## a-InGaZnO4 obtained at a quenching rate of 3 K ps⁻¹, O atom (bonded to 1 In and 2 Ga; 2.85 Å from the defect) at an O vacancy (charge 0; the missing O was bonded to 2 In, 1 Ga and 1 Zn; nearest metals Zn at 1.5 Å, In at 1.9 Å, Ga at 2.1 Å, In at 3.0 Å and Ga at 3.6 Å)
LAK on r2SCAN geometries results
remark: such values missed their lab check; a learned potential made the glass; includes a lasting rearrangement of the glass
¹⁷O NMR quadrupolar coupling parameter C_Q: 4.04 MHz